Calculated properties

DFT-PBEsol gives ZrNbCN (space group P4/mmm) an elastic Debye temperature of 723.7 K.
DFT-PBEsol predicts that Hf2N2O (space group Cmc21) has an elastic Debye temperature of 221.3 K.
DFT-PBEsol predicts that lead telluride (PbTe) (space group Fm-3m, cubic) has an elastic Debye temperature of 185.5 K. In experiments on it, the Debye temperature is 130 K (rock salt, 300 K).
DFT-r2SCAN predicts that Co2AlGa (space group Fm-3m, cubic) (using the Co2MnGa cell parameters) has an elastic Debye temperature of 447.6 K.